Simulation summary

When tetragonal ordered Cs0.5Rb0.5AlTiO4 (P-4) (temperature: 1200) is calculated with PET-MAD, by heating in classical dynamics, the first structural phase transition temperature (change in average-structure symmetry, MD with a universal MLIP) is 262 K.
We ran PET-MAD, by heating in classical dynamics on Rb2LiAlF6 (Fm-3m) (temperature: 1200) and found that its first structural phase transition temperature (change in average-structure symmetry, MD with a universal MLIP) is 112 K.
When monoclinic Rb2TaSbO6 (C2/m) (temperature: 1200) is calculated with PET-MAD, by heating in classical dynamics, the first structural phase transition temperature (change in average-structure symmetry, MD with a universal MLIP) is 112 K.
When orthorhombic ordered Na0.5Li0.5TaO3 (Immm) (temperature: 800) is calculated with PET-MAD, by heating in classical dynamics, the first structural phase transition temperature (change in average-structure symmetry, MD with a universal MLIP) is 425 K.
When U2Si (C2/m) (temperature: 1200) is calculated with PET-OMat, by heating in classical dynamics, the first structural phase transition temperature (change in average-structure symmetry, MD with a universal MLIP) is 938 K.
We ran PET-MAD, by heating in classical dynamics on tetragonal Pa2Ru2Sn (P4/mbm) (temperature: 1200) and found that its first structural phase transition temperature (change in average-structure symmetry, MD with a universal MLIP) is 712 K.
When monoclinic NbMo3O11 (Cm) (temperature: 1200) is calculated with PET-MAD, by heating in classical dynamics, the first structural phase transition temperature (change in average-structure symmetry, MD with a universal MLIP) is 562 K.